Calculated properties

At the rev-vdW-DF2 level, the band of the bend of OH bonded to Si (mixed with the Si-O stretch of OH bonded to Si; 3 modes per cell) at the reacting site after the step O-H* + O-HfCl3* → (O)2HfCl2* + HCl (earlier: HfCl4 binds at O-H and loses Cl as HCl) on amorphous SiO2 with 4.1 OH/nm² (supercell cross-section 1.5 nm²) (remark: such values missed their lab check in r2SCAN+rVV10; one small patch, and a learned potential made the glass; the product may have lower forms; less sure, as it couples to atoms that were held) shows a harmonic wavenumber (intensity-weighted mean) of 866 cm-1.

At the HSE06 on r2SCAN geometries level, an O atom (bonded to 1 In, 2 Ga and 1 Zn; 3.50 Å from the defect) at interstitial H (charge +1; as a hydroxyl; nearest metals In at 2.5 Å, In at 2.7 Å, Ga at 2.7 Å, Ga at 2.9 Å and In at 3.1 Å) in amorphous InGaZnO4 (remark: such values missed their lab check; a learned potential made the glass) shows a quadrupole coupling C_Q of ¹⁷O of 2.50 MHz.